First-principles data

DFT (r2SCAN) run on hexagonal CaZnSi (space group P6₃/mmc, #194), Ni_Zn, substituted fraction x = 1/8 finished: DOS within ~0.4 eV of EF = 0.299 states/eV per atom
r2SCAN+D3(BJ) run on rhombohedral MgTi₂O₄ (space group R3m, #160), S_O (site 4 of 4), substituted fraction x = 1/16 finished: DOS within ~0.4 eV of EF = 0.483 states/eV per atom
HISS run on trigonal PdAu₃Ag₅Sn₃ (space group P3m1, #156), In_Pd, substituted fraction x = 1/4 finished: DOS within ~0.4 eV of EF = 0.279 states/eV per atom
DFT (r2SCAN) run on Ba2AuZn3 (space group Fmmm), Cd substituting for Au, 1 in 4 finished: DOS within ~0.4 eV of EF = 0.714 states/eV per atom
HISS run on rhombohedral La₈Ge₃Se₅ (space group R-3m, #166), S_Se (site 1 of 3), substituted fraction x = 1/10 finished: DOS within ~0.4 eV of EF = 0.224 states/eV per atom
DFT (PBEsol) run on trigonal Ba₃ScSn₂O₉ (space group P-3m1, #164) finished: DOS within ~0.4 eV of EF = 0.611 states/eV per atom
HSE12 run on cubic Laves phase TiCo₂, Zn_Ti, substituted fraction x = 1/8 finished: DOS within ~0.4 eV of EF = 0.652 states/eV per atom
BEEF-vdW run on MgCoPd6 (space group P4/mmm), Ni substituting for Pd (next to 4 Mg and 8 Pd), 1 in 24 finished: DOS within ~0.4 eV of EF = 1.061 states/eV per atom, degree of spin polarisation around EF = -39.03 %, net μ_spin per cell = 13.04 μ_B, maximum spin magnetic moment on a single atom = 2.005 μ_B
DFT (LDA) run on SrCa8Mg4 (space group C2/m), Hf substituting for Ca (14-fold site), 1 in 16 finished: DOS within ~0.4 eV of EF = 1.140 states/eV per atom
hybrid DFT (HSE06) run on cubic ordered TaW₀.₅Mo₀.₅ (space group Fm-3m, #225) finished: DOS within ~0.4 eV of EF = 0.643 states/eV per atom
SG4 run on Ti2Pt9Pd (space group P4/mmm), Cu substituting for Pt (site 3 of 4), 1 in 18 finished: DOS within ~0.4 eV of EF = 0.710 states/eV per atom
r2SCAN+rVV10 run on tetragonal W₂IrCo (space group P4/mmm, #123), Ir_Co⁰, 32-atom supercell finished: DOS within ~0.4 eV of EF = 0.503 states/eV per atom